DFT results

We ran LAK on r2SCAN geometries on an O atom (bonded to 1 In, 1 Ga and 1 Zn; 3.15 Å from the defect) at an O vacancy (charge 0; the missing O was bonded to 1 In, 1 Ga and 2 Zn; nearest metals Ga at 1.6 Å, Zn at 1.8 Å, In at 2.2 Å, Zn at 2.6 Å and Ga at 3.5 Å) in a-InGaZnO₄ at a low density of 5.53 g/cm³ (remark: such values missed their lab check; a learned potential made the glass) and found that its C_Q (e²qQ/h) of ¹⁷O is 4.68 MHz.